Computed values

r²SCAN+rVV10 run on Na2CeNp2S6 in #12 finished: saturation magnetisation μ_0M_s = 0.33 T
DFT-r2SCAN run on Ba10CuRu4O20 in #87 finished: saturation magnetisation μ_0M_s = 0.24 T, spin polarisation P(E_F) = -100 %
DFT-r2SCAN run on CrNi4Cu in #123 finished: saturation magnetisation μ_0M_s = 0.28 T, spin polarisation P(E_F) = -48 %
DFT-r2SCAN run on MnPdAs in #62 finished: saturation magnetisation μ_0M_s = 0.97 T, spin polarisation P(E_F) = 89 %
DFT-r2SCAN run on VRu3Ir in #11 finished: saturation magnetisation μ_0M_s = 0.075 T, spin polarisation P(E_F) = 15 %
r²SCAN+rVV10 run on Hg2InF8 in #12 finished: saturation magnetisation μ_0M_s = 0.072 T
DFT-r2SCAN run on Fe6Pd12Cu in #148 finished: saturation magnetisation μ_0M_s = 1.01 T, spin polarisation P(E_F) = -54 %
DFT-r2SCAN run on Li5Nb6O18 in #1 finished: saturation magnetisation μ_0M_s = 0.036 T
r²SCAN+U+rVV10 run on RbNa2MnI6 in #1 finished: saturation magnetisation μ_0M_s = 0.12 T, spin polarisation P(E_F) = 95 %
DFT-r2SCAN run on Tl2PuF6 in P42/mnm finished: saturation magnetisation μ_0M_s = 0.23 T
DFT-r2SCAN run on Sr2RhIr3Sb4 in #115 finished: saturation magnetisation μ_0M_s = 0.032 T, spin polarisation P(E_F) = 12 %
r²SCAN+rVV10 run on GdCl3·6H2O in #13 finished: saturation magnetisation μ_0M_s = 0.34 T
DFT-r2SCAN run on Ce2Fe2O3S2 in #139 finished: saturation magnetisation μ_0M_s = 0.51 T, spin polarisation P(E_F) = -100 %
r²SCAN+U run on Sr6YFe(BO3)6 in #148 finished: saturation magnetisation μ_0M_s = 0.15 T
r²SCAN+U+rVV10 run on Li2MoBr6 in #148 finished: saturation magnetisation μ_0M_s = 0.10 T
r²SCAN+rVV10 run on Rb2CoFeSe4 in #70 finished: saturation magnetisation μ_0M_s = 0.051 T, spin polarisation P(E_F) = 100 %
DFT-r2SCAN run on Ba4Am3O10 in #139 finished: saturation magnetisation μ_0M_s = 0.59 T, spin polarisation P(E_F) = 100 %
r²SCAN+U+rVV10 run on Rb3LiCr2Br9 in #164 finished: saturation magnetisation μ_0M_s = 0.19 T
DFT-r2SCAN run on K2ZrNb6Cl18 in R-3 finished: saturation magnetisation μ_0M_s = 0.037 T
r²SCAN+U run on Cs2Pu3O6 in C2/m finished: saturation magnetisation μ_0M_s = 0.70 T
DFT-r2SCAN run on NiIrCu2 in #99 finished: saturation magnetisation μ_0M_s = 0.34 T, spin polarisation P(E_F) = 12 %
r²SCAN+U run on Mg6CrVO8 in P4/mmm finished: saturation magnetisation μ_0M_s = 0.076 T, spin polarisation P(E_F) = 100 %
r²SCAN+U run on MgWF6 in #148 finished: saturation magnetisation μ_0M_s = 0.22 T
r²SCAN+rVV10 run on Y7FeBr12 in #2 finished: saturation magnetisation μ_0M_s = 0.019 T